Task: estimate the PBEsol result for La₂AgNiSb₂ in P6̄m2 (remark: without LO-TO splitting).
Answer: highest phonon wavenumber at q = 0 (without LO–TO splitting) 216 1/cm

Q: What does r2SCAN+SOC give for L12 FePt₃ in Pm3̄m (biaxial ε∥ = -1.6%, (001) plane) (remark: not the ground state)?
A: The D(E) averaged from about 0.2 eV below to about 0.2 eV above EF is 0.743 states/eV per atom, the maximum local spin moment is 3.483 μB and the max. abs. orbital moment on a single atom is 0.075 μB.
In the lab, unstrained FePt3 (Pm-3m) shows an ordered moment of 3.3 μB (for Fe).